Computed values

With r²SCAN+rVV10, we obtain for amorphous Ta68Al32 oxide (remark: a learned potential made the glass; this method failed its lab check; its conductivities tend to be low) an AF thermal conductivity at 600 K of 0.861 W/m-K. Calculations on a-As24Sb24Te29Se23 with r²SCAN+rVV10 (remark: a learned potential made the glass; this method failed its lab check; its conductivities tend to be low) yield an AF thermal conductivity at 100 K of 0.137 W/m-K, an AF thermal conductivity at 150 K of 0.143 W/m-K, an AF thermal conductivity at 200 K of 0.146 W/m-K, an AF thermal conductivity at 250 K of 0.147 W/m-K, an AF thermal conductivity at 400 K of 0.148 W/m-K and an AF thermal conductivity at 500 K of 0.149 W/m-K. With r²SCAN+rVV10, we obtain for amorphous Sn53Zn47 oxide (remark: a learned potential made the glass; this method failed its lab check; its conductivities tend to be low) an AF thermal conductivity at 600 K of 0.904 W/m-K. With r²SCAN+rVV10, we obtain for amorphous Hf70Sc18Al12 oxynitride with 50% N (remark: a learned potential made the glass; this method failed its lab check; its conductivities tend to be low) an AF thermal conductivity at 100 K of 0.385 W/m-K, an AF thermal conductivity at 150 K of 0.534 W/m-K, an AF thermal conductivity at 200 K of 0.651 W/m-K, an AF thermal conductivity at 250 K of 0.739 W/m-K, an AF thermal conductivity at 400 K of 0.885 W/m-K and an AF thermal conductivity at 500 K of 0.931 W/m-K.